r²SCAN run on Heusler Ni2MnSn [Fm-3m], (331) surface finished: surface energy σ = 1.5 J/m^2
r²SCAN run on HfZr3 [P63/mmc], (20-21) surface finished: surface energy σ = 1.8 J/m^2
r²SCAN run on Sr7ZnAl12O24Se2(11-20) surface [R3m] finished: surface energy σ = 1.2 J/m^2
r²SCAN run on Hf14ZrOsO32 (hafnium zirconium osmium oxide) [P1], (11-3) face finished: surface energy σ = 1.2 J/m^2
r²SCAN run on Pd6P (palladium phosphide) [P2_1/c], (11-2) face finished: surface energy σ = 1.5 J/m^2
r²SCAN run on LiSr3TaO6 (lithium strontium tantalum oxide) [R-3c], (10-10) face finished: surface energy σ = 1.2 J/m^2
r²SCAN run on NiGe(BO3)2(01-12) surface [R-3] finished: surface energy σ = 1.2 J/m^2
r²SCAN run on FeSi-type RuSi(110) surface finished: surface energy σ = 2.4 J/m^2